First-principles data

We ran DFT-PBEsol on ScYN₂ [C2/m, no. 12] (+3% equibiaxial strain in (001)) and found that its cell volume per atom is 13.4 Å³ per atom.